We ran LAK + Boltzmann transport with a constant mean free path on AlLuSi (#63) (r²SCAN meta-GGA geometry, axes labelled b, c, a from longest to shortest) (remark: the same calculation in r2SCAN missed its lab check; the mean Hall coefficient's sign depends on the scattering that is assumed; so anisotropic that a polycrystal's value can lie far from the mean) and found that its ordinary Hall coefficient R0 at 295 K in a weak field parallel to a (negative for electron-like carriers) is 0.238 ×10⁻¹⁰ m³/C, its weak-field ordinary Hall coefficient at 295 K with the magnetic field along the b axis is -0.605 ×10⁻¹⁰ m³/C, its 295 K low-field ordinary Hall coefficient (B along c, electrons negative, holes positive) is 5.24 ×10⁻¹⁰ m³/C and its ordinary Hall effect (OHE) coefficient averaged over orientations at 295 K (weak field, negative for electrons) is 1.62 ×10⁻¹⁰ m³/C.

When BaGe3 (#194) (DFT-r2SCAN optimised crystal structure) is calculated with r²SCAN + Boltzmann transport with a constant mean free path (remark: this method missed its lab check; so anisotropic that a polycrystal's value can lie far from the mean), the Hall carrier density at 295 K from the absolute value of the average Hall coefficient is 0.602 ×10²² cm⁻³ and the Hall mobility μH at 295 K per nanometer of mean free path is 5.86 cm²/(V s).

When EtOH adsorbed on GaN(0001), with NH2 on three in four of the top Ga atoms and NH3 on the rest (0.95 intact molecules per nm²) is calculated with HSE06-D3//r²SCAN+rVV10 (remark: not checked against measurements; the slab has an unscreened polarization field), the adsorption energy (negative if bound) is -0.45 eV.

We ran HISS on a substitutional nitrogen impurity (N_O) in amorphous In-Ga-Zn-O of composition In:Ga:Zn = 2:1:1 (fourfold O site in the pristine host, with Zn at 1.94 Å and In at 2.12, 2.14 and 2.19 Å) (remark: a learned potential made the glass; not checked against measurements, and a related check on crystals missed; one site in one model) and found that its incorporation energy of ½N2 into the O vacancy (initial charge 0, final charge -1, Fermi energy at the CBM, negative if exothermic) is -0.43 eV and its incorporation energy of ½N2 into the O vacancy (initial charge +2, final charge -1, Fermi energy at the CBM, negative if exothermic) is -1.38 eV.